Calculated properties

TaNb2VN4 (space group Pmm2) was studied in PBEsol, where its mean density of states in a window of roughly ±0.2 eV centred on E_F equals 0.103 states/eV per atom, its modulus of rigidity (Hill average) equals 238.7 GPa, its polycrystalline Young's modulus (Hill) equals 580.3 GPa, its ν_VRH equals 0.215, its longitudinal acoustic velocity (polycrystalline average) equals 8.227 km/s and its polycrystalline shear wave velocity equals 4.955 km/s.
Within r2SCAN, CaCo2O6 (space group P-31m) is found to have a lowest optical phonon frequency at Γ (imaginary shown as negative) of -304.9 cm⁻¹.
TiCr2 (space group Fd-3m) (-3% biaxial strain in the (001) plane) was studied in OFR2, where its calculated band gap equals 0.00 eV.
ordered ZnS0.5Se0.5 (space group P3m1) was studied in TASK, where its calculated band gap equals 3.15 eV.
Within PBEsol, HfTiN2S (space group I4mm) is found to have a highest Gamma-point phonon wavenumber of the calculated cell of 828.8 cm⁻¹.
Within r2SCAN, Li2MgHgN2 (space group R3m) is found to have an average volume per atom of 11.7 Å³ per atom.
Within LDA, SrGa2P2 (space group P63/mmc) is found to have a ΔE_f of -0.70 eV/atom.
PtCl3I (space group C2/m) was studied in PET-OMAD-S+D3(BJ) (machine-learned potential), where its average volume per atom equals 22.9 Å³ per atom.